## wurtzite AlN in P6₃mc, Mg at the Al position (Mg_Al), charge 0, spin 1/2, about C3v symmetry, nucleus: N with 3 Al at 1.84 to 1.88 Å and 1 Mg at 1.99 Å, 3.33 Å from the atom with the most spin, mean of 3 alike
PBEsol on HSE06 geometries results
remark: the sign means little, as η is near 1
C_Q(¹⁴N): -0.56 MHz